DFT results

- monoclinic Ti$_{5}$Ru$_{6}$Zn [C2/m]: r2SCAN DOS within ~0.4 eV of E$_{F}$ 0.488 states/eV per atom
- purple plague (AuAl2) [Fm-3m]: r2SCAN+D3(BJ)-ATM DOS within ~0.4 eV of E$_{F}$ 0.288 states/eV per atom
- hexagonal Ag$_{3}$Cu [P$\bar{6}$m2]: PBEsol (remark: doubtful) DOS within ~0.4 eV of E$_{F}$ 0.303 states/eV per atom
- trigonal Y$_{3}$Ag$_{3}$Si$_{2}$Ge [P31m], substitutional antimony impurity at the silicon site, 1 out of 6: SCAN+rVV10 DOS within ~0.4 eV of E$_{F}$ 0.198 states/eV per atom
- TiNb6Ga [Amm2], Al substituting for Ga, 1 in 4: r2SCAN+SOC DOS within ~0.4 eV of E$_{F}$ 1.005 states/eV per atom
- orthorhombic Ca$_{2}$CuO$_{3}$ (dicalcium cuprate) [Immm], substitutional magnesium impurity at the copper site, 1 out of 5: PBEsol DOS within ~0.4 eV of E$_{F}$ 0.129 states/eV per atom
- tetragonal NbIrNiZn [I$\bar{4}$m2]: HSE12 (remark: doubtful: the average over energy may be far from the value at the Fermi level itself, and can even change the other way) DOS within ~0.4 eV of E$_{F}$ 0.171 states/eV per atom
- trigonal HfZr$_{4}$NbN$_{6}$ [P3m1], substitutional phosphorus impurity at the nitrogen site (site 6 of 6), 1 out of 18: r2SCAN DOS within ~0.4 eV of E$_{F}$ 0.328 states/eV per atom
- CuGa4AlO8 [F-43m], neutral Al-on-Ga antisite, 28-atom cell: HSE06 DOS within ~0.4 eV of E$_{F}$ 0.020 states/eV per atom
- orthorhombic La$_{2}$GaAl$_{5}$ [Amm2]: HSE12s DOS within ~0.4 eV of E$_{F}$ 0.287 states/eV per atom
- A15 Ta$_{3}$Au [Pm$\bar{3}$n], substitutional cobalt impurity at the gold site, 1 out of 8: HSE06 DOS within ~0.4 eV of E$_{F}$ 0.864 states/eV per atom
- tetragonal Sc$_{8}$BiSb$_{5}$ [I$\bar{4}$], substitutional arsenic impurity at the antimony site (site 1 of 2), 1 out of 10: HSE06 DOS within ~0.4 eV of E$_{F}$ 0.798 states/eV per atom